CdCuAs [No. 109] by MACE-MPA-0 (machine-learned potential) => formation enthalpy 0.09 eV atom⁻¹
ZnAlAsSe [R3m] by RPA@r²SCAN (remark: doubtful: it includes the strain energy of another functional's geometry) => formation enthalpy -0.78 eV atom⁻¹